Computed values

zinc-blende CdTe (F-43m), Cl on Te's site next to P on Te's site, charge 0, Cs symmetry; HSE06 at r2SCAN's lattice; mean bond length d_P–Cd from the defect P to its 4 nearest Cd atoms (64-atom host supercell, 1×1×1 k-mesh): 2.511 Å; mean bond length d_Cl–Cd from the defect Cl to its 3 nearest Cd atoms (64-atom host supercell, 1×1×1 k-mesh): 2.795 Å